First-principles data

GeSi3 (P-4m2), [100], [001] shear strain component = +4.5% by DFT-HSE06 => theoretical direct gap Eg,dir 1.056 eV
Ti4C3Si (Pmm2) by rev-vdW-DF2 (remark: doubtful: it includes the strain energy of another functional's geometry) => formation energy per atom -0.32 eV atom⁻¹